{"formula": "NiPdSi2", "sg": "Pmn21, orthorhombic", "xc": "MACE-MPA-0 (machine-learned potential)", "lowest optical phonon at the zone centre (negative if imaginary) [cm⁻¹]": 99.15}
{"formula": "AcCuSO6", "sg": "P312", "xc": "HSE06 hybrid DFT", "lowest optical phonon at the zone centre (negative if imaginary) [cm⁻¹]": 111.5}
{"formula": "Ga4N2PAs", "sg": "P-42m, tetragonal", "xc": "r2SCAN meta-GGA", "lowest optical phonon at the zone centre (negative if imaginary) [cm⁻¹]": 118.1, "mean lattice thermal conductivity at 300 K [W/(m K)]": 27.20, "lattice thermal conductivity across the c axis at 300 K [W/(m K)]": 26.80, "lattice thermal conductivity along the c axis at 300 K [W/(m K)]": 28.01, "mean lattice thermal conductivity at 300 K with a single isotope of each element [W/(m K)]": 27.71}
{"formula": "Zn2Y2Te", "sg": "P-6m2, hexagonal", "xc": "PET-OMat-S (machine-learned potential)", "lowest optical phonon at the zone centre (negative if imaginary) [cm⁻¹]": 94.30}
{"formula": "InSbSe3", "sg": "Cmc21, orthorhombic", "case": "+3% [100] uniaxial strain, lateral dimensions fixed", "xc": "r2SCAN+D3(BJ)", "lowest optical phonon at the zone centre (negative if imaginary) [cm⁻¹]": 34.20}
{"formula": "WPt3In2", "sg": "P4/mmm", "xc": "DFT (PBEsol)", "lowest optical phonon at the zone centre (negative if imaginary) [cm⁻¹]": 35.14}
{"formula": "IrW2Ta2", "sg": "I4/mmm, tetragonal", "xc": "HSE06 hybrid DFT", "lowest optical phonon at the zone centre (negative if imaginary) [cm⁻¹]": 101.8}
{"formula": "Hf3Mn2In", "sg": "Cmmm", "case": "on the lattice of Hf3Ti2In", "xc": "r2SCAN meta-GGA", "lowest optical phonon at the zone centre (negative if imaginary) [cm⁻¹]": 91.78}